[r2SCAN] Sc2Ga4O9 (100) surface (space group C2/m): specific surface energy = 0.76 J m⁻²
[r2SCAN] CaY3CuAu3Si4 (021) surface (space group Cmcm): specific surface energy = 1.09 J m⁻²
[r2SCAN] Li12Mg3Hf2Zr7N18 (11-1) surface (space group C2/m): specific surface energy = 2.01 J m⁻²
[r²SCAN+rVV10] Zr2As (001) surface (space group I4/mmm): specific surface energy = 1.99 J m⁻²
[r²SCAN+U] HfVO3 (01-15) surface (space group R-3): specific surface energy = 1.47 J m⁻²
[r2SCAN] Ba2Pd3PtTl2In2 (110) surface (space group C2): specific surface energy = 0.69 J m⁻²
[LDA] Ni4Al3Ge (space group Im-3m), (321) surface, no spin: specific surface energy = 1.78 J m⁻²
[r²SCAN+U] RhVO4 (111) surface (space group Cmcm): specific surface energy = 1.34 J m⁻²
[r2SCAN] ScIn3O6 (10-14) surface (space group R3): specific surface energy = 1.53 J m⁻²
[r2SCAN] Sc2BO (space group Cmcm), (150) surface: specific surface energy = 1.63 J m⁻²
[r²SCAN+rVV10] RaSn2Se5 (121) surface (space group Pbam): specific surface energy = 0.39 J m⁻²
[r2SCAN] Na2LiNbO4 (space group P2/c), (011) surface: specific surface energy = 0.65 J m⁻²
[r2SCAN] WO3 (001) surface (space group P21/c): specific surface energy = 0.42 J m⁻²
[r2SCAN] CsAlAs2Se5 (010) surface (space group P1): specific surface energy = 0.14 J m⁻²
[r²SCAN+rVV10] LaCuBi2 (space group P4/nmm), (103) surface: specific surface energy = 0.90 J m⁻²
[r²SCAN+rVV10] Lu2CdSe4 (space group Pnma), (001) surface (remark: perhaps lowered by a distortion): specific surface energy = 0.77 J m⁻²